Relaxed structures from a DFT study of HCOOH adsorbed on Mo(321) precovered with 1.2 PhEt per nm²

They can include metastable forms and reference structures, such as a clean host or a free molecule. Learned potentials proposed many of the starting structures, and made any amorphous part.

A slab (C17H22Mo99O2), relaxed in rev-vdW-DF2 with the first 45 atoms held:
140
Lattice="13.6343 0 0 -5.9991 12.2436 0 0 0 27.5" pbc="T T F"
Mo 0 0 6
Mo 2.363 1.36 6
Mo 4.727 2.721 6
Mo 7.09 4.081 6
Mo 9.453 5.442 6
Mo -1.818 6.802 6
Mo 0.545 8.162 6
Mo 2.909 9.523 6
Mo 5.272 10.883 6
Mo 9.271 0.291 6.841
Mo 11.635 1.652 6.841
Mo 0.364 3.012 6.841
Mo 2.727 4.373 6.841
Mo 5.09 5.733 6.841
Mo 7.453 7.093 6.841
Mo -3.818 8.454 6.841
Mo -1.454 9.814 6.841
Mo 0.909 11.175 6.841
Mo 4.908 0.583 7.683
Mo 7.272 1.943 7.683
Mo 9.635 3.304 7.683
Mo -1.636 4.664 7.683
Mo 0.727 6.025 7.683
Mo 3.09 7.385 7.683
Mo 5.454 8.745 7.683
Mo 7.817 10.106 7.683
Mo -3.454 11.466 7.683
Mo 0.545 0.875 8.525
Mo 2.909 2.235 8.525
Mo 5.272 3.595 8.525
Mo 7.635 4.956 8.525
Mo 9.998 6.316 8.525
Mo -1.272 7.677 8.525
Mo 1.091 9.037 8.525
Mo 3.454 10.397 8.525
Mo 5.817 11.758 8.525
Mo 9.817 1.166 9.366
Mo 12.18 2.526 9.366
Mo 0.909 3.887 9.366
Mo 3.272 5.247 9.366
Mo 5.636 6.608 9.366
Mo 7.999 7.968 9.366
Mo -3.272 9.328 9.366
Mo -0.909 10.689 9.366
Mo 1.454 12.049 9.366
Mo 3.091 0.113 10.226
Mo 5.446 1.484 10.215
Mo 7.811 2.836 10.212
Mo 10.179 4.191 10.223
Mo -1.091 5.557 10.213
Mo 1.273 6.92 10.204
Mo 3.638 8.284 10.218
Mo 6.008 9.632 10.217
Mo -5.264 10.998 10.212
Mo 1.118 1.777 11.041
Mo 3.468 3.136 11.043
Mo 8.203 5.849 11.042
Mo -3.077 7.21 11.038
Mo 12.401 0.421 11.066
Mo 5.829 4.497 11.093
Mo -0.713 8.577 11.089
Mo 1.666 9.946 11.067
Mo 4.03 11.305 11.07
Mo 7.997 0.702 11.858
Mo 10.355 2.043 11.871
Mo -0.918 3.407 11.889
Mo 1.464 4.771 11.864
Mo 3.822 6.154 11.921
Mo 6.189 7.495 11.884
Mo 8.568 8.848 11.876
Mo -2.709 10.225 11.929
Mo -0.342 11.602 11.903
Mo 3.665 0.979 12.759
Mo 5.996 2.343 12.767
Mo 8.395 3.695 12.765
Mo 10.777 5.02 12.756
Mo -0.548 6.431 12.762
Mo 1.841 7.812 12.774
Mo 4.235 9.139 12.793
Mo 6.578 10.491 12.754
Mo -4.703 11.912 12.766
Mo 12.851 1.274 13.456
Mo 1.638 2.707 13.527
Mo 6.356 5.358 13.455
Mo 8.725 6.756 13.54
Mo -0.172 9.42 13.485
Mo 2.168 10.806 13.463
Mo 4.524 12.144 13.453
Mo 3.972 3.945 13.642
Mo -2.561 7.997 13.645
Mo 6.202 0.17 14.233
Mo 1.941 5.761 14.249
Mo -4.589 9.855 14.243
Mo -2.118 11.033 14.243
Mo 8.538 1.586 14.287
Mo -0.298 4.228 14.303
Mo 4.428 6.964 14.263
Mo 6.772 8.288 14.324
Mo 10.947 2.932 14.364
C 2.845 2.922 15.617
C 9.933 7.004 15.623
H 3.126 1.885 15.828
C 1.406 3.234 15.843
C 8.496 7.338 15.849
H 8.124 3.53 15.934
C 3.902 3.9 15.865
H 10.199 5.968 15.86
C -2.633 7.976 15.866
C 3.459 5.293 16.057
C -3.063 9.372 16.058
C 9.645 2.265 16.18
H 5.521 2.513 16.169
C 1.067 4.619 16.235
H -1.032 6.583 16.151
C 8.17 8.734 16.217
H 0.851 2.434 16.348
O 8.236 2.624 16.316
O 10.523 3.281 16.304
H 4.244 5.992 16.429
H 7.941 6.555 16.379
C -4.408 9.688 16.444
H -2.271 10.063 16.425
H 5.939 4.203 16.458
C 2.111 5.588 16.454
H -0.589 8.254 16.477
C 5.142 3.45 16.614
C -1.398 7.513 16.617
H 0.133 4.776 16.798
H 7.231 8.92 16.764
H 9.8 1.411 16.857
H 1.878 6.543 16.932
H -4.63 10.645 16.922
C 4.885 3.261 18.114
C -1.673 7.295 18.11
H 4.115 2.493 18.284
H -2.441 6.521 18.259
H 5.805 2.944 18.627
H 4.536 4.195 18.58
H -0.761 6.974 18.636
H -2.03 8.22 18.589

A slab (C17H22Mo99O2), relaxed in rev-vdW-DF2 with the first 45 atoms held:
140
Lattice="13.6343 0 0 -5.9991 12.2436 0 0 0 27.5" pbc="T T F"
Mo 0 0 6
Mo 2.363 1.36 6
Mo 4.727 2.721 6
Mo 7.09 4.081 6
Mo 9.453 5.442 6
Mo -1.818 6.802 6
Mo 0.545 8.162 6
Mo 2.909 9.523 6
Mo 5.272 10.883 6
Mo 9.271 0.291 6.841
Mo 11.635 1.652 6.841
Mo 0.364 3.012 6.841
Mo 2.727 4.373 6.841
Mo 5.09 5.733 6.841
Mo 7.453 7.093 6.841
Mo -3.818 8.454 6.841
Mo -1.454 9.814 6.841
Mo 0.909 11.175 6.841
Mo 4.908 0.583 7.683
Mo 7.272 1.943 7.683
Mo 9.635 3.304 7.683
Mo -1.636 4.664 7.683
Mo 0.727 6.025 7.683
Mo 3.09 7.385 7.683
Mo 5.454 8.745 7.683
Mo 7.817 10.106 7.683
Mo -3.454 11.466 7.683
Mo 0.545 0.875 8.525
Mo 2.909 2.235 8.525
Mo 5.272 3.595 8.525
Mo 7.635 4.956 8.525
Mo 9.998 6.316 8.525
Mo -1.272 7.677 8.525
Mo 1.091 9.037 8.525
Mo 3.454 10.397 8.525
Mo 5.817 11.758 8.525
Mo 9.817 1.166 9.366
Mo 12.18 2.526 9.366
Mo 0.909 3.887 9.366
Mo 3.272 5.247 9.366
Mo 5.636 6.608 9.366
Mo 7.999 7.968 9.366
Mo -3.272 9.328 9.366
Mo -0.909 10.689 9.366
Mo 1.454 12.049 9.366
Mo 3.091 0.118 10.22
Mo 5.457 1.468 10.217
Mo 7.823 2.837 10.206
Mo 10.18 4.196 10.221
Mo -1.09 5.558 10.216
Mo 1.274 6.915 10.223
Mo 3.637 8.279 10.223
Mo 6.002 9.637 10.21
Mo -5.27 11.002 10.209
Mo 8.21 5.858 11.035
Mo -3.065 7.219 11.047
Mo 1.656 9.932 11.04
Mo 4.02 11.29 11.042
Mo 12.38 0.414 11.087
Mo 1.121 1.783 11.067
Mo 3.482 3.143 11.065
Mo 5.854 4.502 11.068
Mo -0.717 8.579 11.088
Mo 8.018 0.685 11.871
Mo 10.367 2.057 11.918
Mo -0.893 3.424 11.858
Mo 1.459 4.775 11.904
Mo 3.821 6.142 11.899
Mo 6.186 7.496 11.875
Mo 8.557 8.851 11.867
Mo -2.718 10.233 11.927
Mo -0.355 11.576 11.878
Mo 10.767 5.032 12.749
Mo 4.22 9.127 12.738
Mo 3.688 0.967 12.79
Mo 6.021 2.336 12.756
Mo 8.374 3.746 12.766
Mo -0.54 6.407 12.781
Mo 1.835 7.806 12.76
Mo 6.543 10.505 12.776
Mo -4.709 11.894 12.776
Mo 12.921 1.325 13.47
Mo 1.623 2.633 13.473
Mo 3.956 3.954 13.476
Mo 6.326 5.35 13.459
Mo 8.719 6.781 13.521
Mo -0.183 9.441 13.455
Mo -2.56 8.005 13.645
Mo 2.194 10.862 13.55
Mo 4.539 12.081 13.616
Mo 8.479 1.705 14.247
Mo 10.949 2.868 14.226
Mo 4.38 6.94 14.202
Mo -4.588 9.835 14.241
Mo 6.223 0.13 14.316
Mo 2.01 5.587 14.319
Mo 6.771 8.324 14.329
Mo -2.112 11.039 14.264
Mo -0.362 4.342 14.391
C 9.904 6.957 15.638
C 3.402 11.193 15.649
H 0.494 7.122 15.684
H 10.191 5.921 15.837
C 8.47 7.279 15.845
C -2.692 7.942 15.873
H 3.717 10.175 15.892
C 1.953 11.471 15.852
C 4.391 12.237 15.854
C 9.93 1.366 16.109
C -3.102 9.331 16.087
C 7.578 0.617 16.218
C 0.75 5.206 16.216
O 1.165 6.607 16.207
H 5.88 8.65 16.201
C 8.118 8.671 16.228
H 5.374 11.948 16.243
O -0.588 4.991 16.275
H 7.911 6.474 16.334
H -1.749 7.592 16.3
C -4.46 9.632 16.446
H 1.42 10.669 16.378
C 8.568 1.632 16.481
H 10.693 2.075 16.497
H -2.321 10.023 16.465
H 6.607 0.766 16.726
H 7.174 3.204 16.926
H 8.865 3.713 16.915
C 6.771 8.924 16.877
H -4.694 10.585 16.931
H 1.344 4.72 17.004
H 6.655 10.007 17.046
C 8.191 2.894 17.222
H 6.538 7.053 17.986
C 6.524 8.137 18.167
H 5.544 8.395 18.594
C 8.265 2.7 18.744
H 7.302 8.372 18.909
H 7.581 1.903 19.074
H 9.282 2.423 19.056
H 7.987 3.626 19.268

A slab (C17H22Mo99O2), relaxed in rev-vdW-DF2 with the first 45 atoms held:
140
Lattice="13.6343 0 0 -5.9991 12.2436 0 0 0 27.5" pbc="T T F"
Mo 0 0 6
Mo 2.363 1.36 6
Mo 4.727 2.721 6
Mo 7.09 4.081 6
Mo 9.453 5.442 6
Mo -1.818 6.802 6
Mo 0.545 8.162 6
Mo 2.909 9.523 6
Mo 5.272 10.883 6
Mo 9.271 0.291 6.841
Mo 11.635 1.652 6.841
Mo 0.364 3.012 6.841
Mo 2.727 4.373 6.841
Mo 5.09 5.733 6.841
Mo 7.453 7.093 6.841
Mo -3.818 8.454 6.841
Mo -1.454 9.814 6.841
Mo 0.909 11.175 6.841
Mo 4.908 0.583 7.683
Mo 7.272 1.943 7.683
Mo 9.635 3.304 7.683
Mo -1.636 4.664 7.683
Mo 0.727 6.025 7.683
Mo 3.09 7.385 7.683
Mo 5.454 8.745 7.683
Mo 7.817 10.106 7.683
Mo -3.454 11.466 7.683
Mo 0.545 0.875 8.525
Mo 2.909 2.235 8.525
Mo 5.272 3.595 8.525
Mo 7.635 4.956 8.525
Mo 9.998 6.316 8.525
Mo -1.272 7.677 8.525
Mo 1.091 9.037 8.525
Mo 3.454 10.397 8.525
Mo 5.817 11.758 8.525
Mo 9.817 1.166 9.366
Mo 12.18 2.526 9.366
Mo 0.909 3.887 9.366
Mo 3.272 5.247 9.366
Mo 5.636 6.608 9.366
Mo 7.999 7.968 9.366
Mo -3.272 9.328 9.366
Mo -0.909 10.689 9.366
Mo 1.454 12.049 9.366
Mo 3.09 0.109 10.231
Mo 5.451 1.474 10.215
Mo 7.815 2.836 10.205
Mo 10.182 4.2 10.219
Mo -1.082 5.548 10.215
Mo 1.28 6.917 10.211
Mo 3.636 8.276 10.225
Mo 5.992 9.646 10.212
Mo -5.278 10.997 10.217
Mo 1.112 1.772 11.047
Mo 3.465 3.126 11.039
Mo 1.664 9.943 11.04
Mo 4.016 11.298 11.045
Mo 12.372 0.415 11.092
Mo 5.83 4.494 11.087
Mo 8.208 5.858 11.063
Mo -3.061 7.221 11.065
Mo -0.689 8.586 11.06
Mo 8.006 0.688 11.869
Mo 10.366 2.071 11.922
Mo -0.9 3.411 11.887
Mo 1.481 4.771 11.874
Mo 3.834 6.144 11.925
Mo 6.202 7.519 11.895
Mo 8.535 8.853 11.859
Mo -2.744 10.213 11.883
Mo -0.371 11.572 11.896
Mo -0.522 6.406 12.749
Mo 3.68 0.957 12.766
Mo 5.987 2.345 12.771
Mo 8.379 3.725 12.774
Mo 10.779 5.049 12.79
Mo 1.83 7.844 12.764
Mo 4.214 9.142 12.758
Mo 6.554 10.505 12.78
Mo -4.71 11.861 12.758
Mo -2.572 8.05 13.434
Mo 12.906 1.278 13.458
Mo 6.367 5.349 13.485
Mo 8.7 6.708 13.459
Mo -0.235 9.42 13.457
Mo 2.181 10.871 13.536
Mo 1.641 2.694 13.554
Mo 3.991 3.928 13.632
Mo 4.52 12.103 13.634
Mo 8.476 1.678 14.248
Mo 1.945 5.804 14.235
Mo 4.427 6.963 14.236
Mo 6.222 0.126 14.325
Mo 10.972 2.879 14.261
Mo -0.315 4.212 14.327
Mo 6.768 8.354 14.255
Mo -4.624 9.677 14.292
Mo -2.136 11.056 14.341
H 1.438 0.339 15.453
C 2.872 3.03 15.626
C 3.406 11.104 15.621
H 3.689 10.069 15.838
C 1.963 11.413 15.848
H 3.158 2.007 15.881
C 1.426 3.329 15.858
C 3.915 4.026 15.862
O -3.382 10.27 15.877
C 4.461 12.085 15.863
C 10.01 1.235 16.048
C 3.455 5.414 16.057
C 7.62 0.554 16.241
H 5.538 2.656 16.162
C 1.073 4.717 16.224
H 6.073 10.693 16.185
C -3.107 11.585 16.264
H 12.52 0.131 16.436
O 1.799 0.181 16.37
H 10.793 1.938 16.418
H 0.908 2.535 16.407
C 2.104 5.695 16.448
H 4.23 6.124 16.431
H 1.418 10.611 16.358
C 8.661 1.525 16.453
H 5.958 4.337 16.476
C 5.158 3.585 16.617
C 5.708 11.645 16.611
H 6.686 0.713 16.803
H 0.123 4.889 16.757
H 8.428 2.483 16.926
H 1.853 6.657 16.903
H -2.541 11.607 17.205
C 4.88 3.379 18.112
C 5.458 11.493 18.116
H 4.112 2.604 18.264
H 4.684 10.734 18.312
H 11.117 0.197 18.562
H 5.792 3.065 18.643
H 4.518 4.306 18.583
H 6.38 11.185 18.631

A slab (C17H22Mo99O2), relaxed in rev-vdW-DF2 with the first 45 atoms held:
140
Lattice="13.6343 0 0 -5.9991 12.2436 0 0 0 27.5" pbc="T T F"
Mo 0 0 6
Mo 2.363 1.36 6
Mo 4.727 2.721 6
Mo 7.09 4.081 6
Mo 9.453 5.442 6
Mo -1.818 6.802 6
Mo 0.545 8.162 6
Mo 2.909 9.523 6
Mo 5.272 10.883 6
Mo 9.271 0.291 6.841
Mo 11.635 1.652 6.841
Mo 0.364 3.012 6.841
Mo 2.727 4.373 6.841
Mo 5.09 5.733 6.841
Mo 7.453 7.093 6.841
Mo -3.818 8.454 6.841
Mo -1.454 9.814 6.841
Mo 0.909 11.175 6.841
Mo 4.908 0.583 7.683
Mo 7.272 1.943 7.683
Mo 9.635 3.304 7.683
Mo -1.636 4.664 7.683
Mo 0.727 6.025 7.683
Mo 3.09 7.385 7.683
Mo 5.454 8.745 7.683
Mo 7.817 10.106 7.683
Mo -3.454 11.466 7.683
Mo 0.545 0.875 8.525
Mo 2.909 2.235 8.525
Mo 5.272 3.595 8.525
Mo 7.635 4.956 8.525
Mo 9.998 6.316 8.525
Mo -1.272 7.677 8.525
Mo 1.091 9.037 8.525
Mo 3.454 10.397 8.525
Mo 5.817 11.758 8.525
Mo 9.817 1.166 9.366
Mo 12.18 2.526 9.366
Mo 0.909 3.887 9.366
Mo 3.272 5.247 9.366
Mo 5.636 6.608 9.366
Mo 7.999 7.968 9.366
Mo -3.272 9.328 9.366
Mo -0.909 10.689 9.366
Mo 1.454 12.049 9.366
Mo 3.091 0.114 10.226
Mo 5.445 1.485 10.215
Mo 7.811 2.837 10.211
Mo 10.179 4.192 10.223
Mo -1.092 5.556 10.211
Mo 1.273 6.92 10.202
Mo 3.64 8.284 10.22
Mo 6.01 9.63 10.216
Mo -5.264 10.998 10.212
Mo 1.12 1.777 11.043
Mo 3.468 3.136 11.042
Mo 8.205 5.85 11.041
Mo -3.075 7.21 11.039
Mo 12.403 0.421 11.068
Mo 5.829 4.499 11.093
Mo -0.71 8.578 11.085
Mo 1.667 9.947 11.064
Mo 4.035 11.304 11.072
Mo 7.998 0.701 11.855
Mo 10.355 2.042 11.872
Mo -0.919 3.407 11.889
Mo 1.462 4.771 11.867
Mo 3.817 6.15 11.918
Mo 6.192 7.495 11.882
Mo 8.567 8.847 11.88
Mo -2.705 10.225 11.93
Mo -0.342 11.603 11.9
Mo 3.668 0.979 12.761
Mo 5.997 2.346 12.766
Mo 8.391 3.697 12.764
Mo 10.776 5.016 12.754
Mo -0.551 6.432 12.762
Mo 1.838 7.814 12.771
Mo 4.235 9.135 12.786
Mo 6.585 10.483 12.765
Mo -4.698 11.914 12.77
Mo 12.849 1.275 13.457
Mo 1.636 2.71 13.531
Mo 6.36 5.369 13.453
Mo 8.725 6.761 13.542
Mo -0.17 9.423 13.482
Mo 2.171 10.806 13.46
Mo 4.526 12.14 13.455
Mo 3.97 3.942 13.641
Mo -2.551 7.991 13.632
Mo 6.207 0.172 14.232
Mo 4.409 6.947 14.244
Mo -4.557 9.872 14.246
Mo -2.111 11.037 14.249
Mo 8.536 1.581 14.284
Mo -0.302 4.233 14.306
Mo 1.932 5.77 14.252
Mo 6.79 8.326 14.348
Mo 10.947 2.933 14.364
C 2.832 2.944 15.62
C 9.933 7.007 15.651
H 3.109 1.907 15.84
C 1.39 3.259 15.845
H 8.116 3.531 15.913
C 3.89 3.921 15.866
H 10.213 5.973 15.873
C 8.498 7.332 15.859
C -2.669 8.005 15.862
C 3.448 5.315 16.056
C -3.084 9.388 16.102
C 9.632 2.261 16.175
H 5.506 2.531 16.177
C 1.054 4.647 16.235
H -1.696 7.678 16.239
H 5.899 8.694 16.202
C 8.141 8.727 16.232
O 8.224 2.63 16.31
O 10.517 3.271 16.304
H 0.838 2.462 16.356
H 4.235 6.014 16.425
H 7.948 6.536 16.371
H 5.929 4.22 16.456
C 2.101 5.612 16.457
C -4.439 9.687 16.461
H -2.302 10.081 16.476
C 5.129 3.471 16.616
H 0.114 4.816 16.786
H 9.778 1.407 16.855
H 1.87 6.571 16.928
C 6.791 8.977 16.875
H -4.678 10.639 16.944
H 6.663 10.06 17.03
H 6.581 7.113 18.007
C 4.874 3.29 18.118
C 6.548 8.2 18.173
H 4.104 2.524 18.294
H 5.794 2.975 18.631
H 4.525 4.227 18.579
H 5.563 8.449 18.593
H 7.318 8.453 18.917
